DFT results

* SiO2 on Si(001), Si dangling bond (backed by three Si, a centre of the Pb family) near the interface, 0.9 Å into the Si from interface 1, total charge 0, reaction: Si-H + H2O → Si-OH + H2: HISS (remark: one path at one site in one model; the reactants have a lower arrangement; not checked against measurements) energy of the initial state relative to the neutral passivated site alone and H2O in the gas 0.33 eV